We ran r²SCAN on a neutral Pt-on-Se antisite in Ti3PtSe6 (R-3) (30-atom cell) (remark: doubtful: the average over energy may be far from the value at the Fermi level itself, and can even change the other way) and found that its N(E) within ~0.4 eV of E_F is 0.497 states/eV per atom.